Simulation summary

r²SCAN+D3(BJ) gives ScGeSe$_3$ (space group No. 148) an E$_{form}$ of -1.13 eV/atom.